First-principles data

InS [I4/mmm] by DFT-r2SCAN => computed band gap 0.31 eV [experimental value: InS (β, orthorhombic, Pnnm): band gap = 2.07 eV (indirect)]